Al3As2Bi (P3m1) by DFT (LDA) -> formation energy per atom -0.23 eV atom⁻¹